{"formula": "monoclinic Sr2AlH7", "sg": "C2/c", "xc": "r2SCAN", "distance to the next valence band [eV]": 0.00}
{"formula": "monoclinic Ca3La2Ir2", "sg": "C2/m", "xc": "r2SCAN", "unscreened plasma energy of free electrons [eV]": 2.31, "least unscreened plasma energy over polarisations [eV]": 2.01, "lowest plasmon [eV]": 9.75, "sunlight absorbed by an opaque piece [%]": 48, "daylight through a 10 nm film [%]": 35, "width of hyperbolic range [eV]": 0.00}
{"formula": "monoclinic ThAs8O18", "sg": "C2/c", "xc": "r2SCAN", "mean Bader basin volume (Th) [Å³]": 17.0, "mean Bader basin volume (As) [Å³]": 12.6, "mean Bader basin volume (O) [Å³]": 15.8}
{"formula": "monoclinic BaAlPaO5", "sg": "C2/c", "xc": "r2SCAN", "r2SCAN gap without the coupling [eV]": 3.72}
{"formula": "monoclinic Cs2Pd2USe4", "sg": "C2/m", "xc": "r2SCAN+rVV10", "states at Fermi level with spin-orbit coupling [per eV per atom]": 0.67}
{"formula": "orthorhombic La3Cu4Ga4", "sg": "Immm", "xc": "r2SCAN", "colour CIELAB (L*)": 74, "colour CIELAB (a*)": 3, "colour CIELAB (b*)": 4, "colour CIELAB (C*)": 4}
{"formula": "orthorhombic CH4O2N2", "sg": "P212121", "xc": "r2SCAN+rVV10", "distance to the next valence band [eV]": 0.00}
{"formula": "NaEuBO3", "sg": "C2/m", "xc": "r2SCAN", "field gradient Vzz (Eu) [×10²¹ V/m²]": 6.98, "field gradient's asymmetry (Eu)": 0.73, "quadrupole coupling size (Eu) [MHz]": 152, "highest NQR line (Eu) [MHz]": 42.2, "field gradient Vzz (B) [×10²¹ V/m²]": 2.61, "field gradient's asymmetry (B)": 0.01}
{"formula": "RhAuZn4", "sg": "Immm", "xc": "r2SCAN", "energy of formation [eV/atom]": -0.3}
{"formula": "CsGaHfCl6", "sg": "P-31c", "xc": "r2SCAN+rVV10", "electron mass (in the ab plane) [m_e]": 12, "electron mass (along c) [m_e]": 26}
{"formula": "orthorhombic Pd8AlSn2", "sg": "Immm", "xc": "r2SCAN", "mean interband ε2 from 800 to 2500 nm": 34}
{"formula": "CaB2Se6", "sg": "Cmce", "xc": "r2SCAN+rVV10", "volume [Å³/atom]": 23}
{"formula": "tetragonal Ba2Ag2NiO2Se2", "sg": "I4/mmm", "xc": "r2SCAN", "largest spin moment within a sphere [μB]": 1.54}
{"formula": "orthorhombic La3InSe6", "sg": "Cmc21", "xc": "r2SCAN+rVV10", "bulk over shear modulus": 2.41, "longitudinal sound speed [km/s]": 3.80, "transverse sound speed [km/s]": 1.96, "mean sound speed [km/s]": 2.20, "Debye temperature [K]": 211, "minimum lattice thermal conductivity [W/(m K)]": 0.45}
{"formula": "La2CuSn3", "sg": "Fmmm", "xc": "r2SCAN", "field gradient Vzz (Cu) [×10²¹ V/m²]": -0.43, "field gradient's asymmetry (Cu)": 0.05, "quadrupole coupling size (Cu) [MHz]": 2.31, "highest NQR line (Cu) [MHz]": 1.16}
{"formula": "tetragonal Rb3MgH5", "sg": "I4/mcm", "xc": "r2SCAN", "shear modulus [GPa]": 10.2, "Young's modulus [GPa]": 24.6, "Poisson ratio": 0.21, "density [g/cm³]": 2.48, "hydrostatic bulk modulus [GPa]": 14.0, "universal anisotropy index": 0.18}
{"formula": "orthorhombic Li5SbSe4", "sg": "Immm", "xc": "r2SCAN", "electron density of states mass [m_e]": 0.83, "effective density of conduction states at 300 K [per cm³]": 1.9e+19, "distance to the next conduction band [eV]": 0.77, "hole mass [m_e]": 0.42, "hole density of states mass [m_e]": 2.2, "effective density of valence states at 300 K [per cm³]": 8e+19}
{"formula": "orthorhombic YZnInTe3", "sg": "Cmcm", "xc": "r2SCAN+rVV10", "theoretical band gap [eV]": 1.1}
{"formula": "HfNi4As2", "sg": "P42/mnm", "xc": "r2SCAN", "bulk modulus [GPa]": 191}
{"formula": "hexagonal CmHSe", "sg": "P-6m2", "xc": "r2SCAN", "electron mass (in the ab plane) [m_e]": 0.38, "electron mass (along c) [m_e]": 0.84}
{"formula": "AgAlTeSe", "sg": "I212121", "xc": "r2SCAN+rVV10", "gap slope with pressure [meV/GPa]": 37.1, "theoretical gap slope with log volume [eV]": -1.99, "theoretical least direct gap slope with log volume [eV]": -1.99, "hydrostatic bulk modulus [GPa]": 53.5}
{"formula": "monoclinic CaV3O(PO4)3", "sg": "P21", "xc": "r2SCAN+U", "mean electron mass [m_e]": 47.00}
{"formula": "orthorhombic Sr3IrGa", "sg": "Pmmn", "xc": "r2SCAN", "width of hyperbolic range [eV]": 0.00, "mean interband ε2 from 800 to 2500 nm": 23}
{"formula": "trigonal LaTiNbO6", "sg": "P-31c", "xc": "r2SCAN shifted to the HSE06 gap", "refractive index at 589 nm (across c)": 2.20, "refractive index at 589 nm (along c)": 2.10}